{"compound": "YLuC3N6", "space_group": "No. 8", "system": "keeping the YScC3N6 lattice", "method": "DD-PBE0", "reflectance at 589 nm [%]": 12.72, "589 nm refractive index": 2.109, "extinction coefficient at 589 nm": 0.000, "193 nm refractive index": 2.906, "extinction coefficient at 193 nm": 0.966}
{"compound": "SnSi4", "space_group": "I-4m2", "system": "-1% biaxial strain in the (001) plane", "method": "PET-MAD-S 1.6 (machine-learned potential)", "cell volume per atom [Å^3/atom]": 22.5}
{"compound": "ZrTi5Ga2O2", "space_group": "Amm2", "method": "HISS", "DOS within ~0.2 eV of EF [states/eV per atom]": 0.403}
{"compound": "Y2Ga2Si2N", "space_group": "No. 139", "method": "r²SCAN", "cell volume per atom [Å^3/atom]": 18.3}
{"compound": "TiNb2", "space_group": "No. 63", "system": "(100) biaxial strain, ε = -2%", "method": "GGA-PBEsol", "DOS within ~0.2 eV of EF [states/eV per atom]": 1.455, "strain energy Es [meV atom⁻¹]": 9.213, "mean biaxial stress (tension positive) [GPa]": -4.434}
{"compound": "Rb2LaLuTe4", "space_group": "No. 10", "method": "r²SCAN", "cell volume per atom [Å^3/atom]": 38.9}
{"compound": "2H-tantalum(IV) telluride", "method": "OFR2", "remark": "doubtful: it includes the strain energy of another functional's geometry", "energy relative to the 1T phase [meV atom⁻¹]": -7.78}
{"compound": "YCo5", "space_group": "P6/mmm", "system": "+2% uniaxial strain along [11-20], other dimensions held", "method": "GGA-PBEsol", "remark": "doubtful", "strain energy Es [meV atom⁻¹]": 3.501}
{"compound": "NiIrPt4Al8", "space_group": "P2/m", "method": "PET-OMat-S (machine-learned potential)", "remark": "without LO-TO splitting", "highest Γ-point phonon frequency [cm^-1]": 394}
{"compound": "Ca2Rh", "space_group": "Pnma", "method": "GGA-PBEsol", "polycrystalline transverse sound velocity [km s⁻¹]": 2.029, "Debye temperature ΘD from the average sound velocity [K]": 234.6}
{"compound": "Ir2PtPd", "space_group": "No. 123", "method": "r2SCAN+rVV10", "formation energy [eV per atom]": 0.16}
{"compound": "Hf8Co4As3P", "space_group": "Cm", "method": "PET-OMat-S (machine-learned potential)", "formation energy [eV per atom]": -0.79}
{"compound": "YCo2P2", "space_group": "No. 129", "method": "r²SCAN", "cell volume per atom [Å^3/atom]": 13.7}
{"compound": "C16H10ZnN4O2", "space_group": "P-1", "system": "-2.4% uniaxial strain along [100]", "method": "HSE06+D3", "unit-cell parameter a [angstrom]": 3.771, "unit-cell edge length b [angstrom]": 8.516, "unit cell dimension c [angstrom]": 10.47, "crystal density [g/cm^3]": 1.800, "avg. NN distance rNN [angstrom]": 1.195, "minimum first-shell coordination distance d_min of H [angstrom]": 1.081}
{"compound": "Ce2AgAuSi2", "space_group": "No. 156", "system": "uniaxially strained by -1.5% along [1-100]", "method": "mBEEF", "remark": "doubtful: the cells may be in different spin or electronic states, so their differences needn't come from the stated change", "net magnetic moment μ [μB/atom]": 0.35}
{"compound": "Cd2SSe", "space_group": "Fddd", "method": "HSE06", "unit-cell parameter a [angstrom]": 5.580, "unit cell dimension c [angstrom]": 11.14, "crystal density [g/cm^3]": 6.434, "avg. NN distance rNN [angstrom]": 2.725}